At the DFT-PBE level, Al4 Ni1 Ru1 [R-3m, no. 166] shows a volume of 16.2 Å³/atom.
At the rigid-ion Morse (force field) level, Mg5 O7 Zn2 [I4/mmm, no. 139] (-1.2% uniaxial deformation along [001]) shows a volume of 9.3 Å³/atom.